A (11-20)-oriented surface of trigonal cadmium mercury sulfide (Cd<sub>2</sub>HgS<sub>3</sub>) (space group P3m1) (6.2 Å slab) was studied in DFT (PBEsol), where its electron affinity equals 4.33 eV.
A (110)-oriented surface of tetragonal mercury zinc telluride (HgZnTe<sub>2</sub>) (space group I-42d) (6.7 Å slab) was studied in DFT (LDA), where its electron affinity equals 3.96 eV.
A freestanding sheet of 2H-CdI<sub>2</sub> (space group P-3m1) (4L) was studied in DFT (LDA), where its electron affinity equals 4.02 eV.
The (010) surface of GaAl2P2Sb (space group Cm) (10.0 Å film) was studied in optB86b-vdW, where its electron affinity equals 4.49 eV.
Within GAM, a neutral Se vacancy defect (3-fold site) in a sheet of Bi2 S1 Se2 (supercell of 35 atoms) (remark: doubtful) is found to have an electron affinity of 5.00 eV.
The (110) surface of SrV2O6 (space group C2/m) (13.4 Å film) was studied in revTPSS, where its electron affinity equals 4.05 eV.
A freestanding sheet of Bi2 Ga2 Sb2 Te9 was studied in hybrid DFT (HSE06), where its electron affinity equals 4.10 eV.
Within hybrid DFT (HSE06), a neutral Se-on-S antisite (site 2 of 2) in a sheet of Pt3 S4 Se1 Te1 (supercell of 36 atoms) (remark: doubtful) is found to have an electron affinity of 3.71 eV.
a (100)-oriented tetragonal Br2 O1 Rb4 surface (space group I4/mmm) (10.8 Å slab) was studied in PBEsol+D3, where its electron affinity equals 1.06 eV.
A (11-20)-oriented surface of rhombohedral sodium cadmium phosphide (NaCd<sub>4</sub>P<sub>3</sub>) (space group R-3m) (8.6 Å slab) was studied in DFT (PBEsol), where its electron affinity equals 4.32 eV.
A (110)-oriented surface of tetragonal strontium lead selenide (SrPbSe<sub>2</sub>) (space group P4/mmm) (15.4 Å slab) was studied in DFT (LDA), where its electron affinity equals 3.69 eV.
Within DFT (PBEsol), the (11-20) surface of PbSn2Se2Te (space group P3m1) (8.6 Å film) is found to have an electron affinity of 3.88 eV.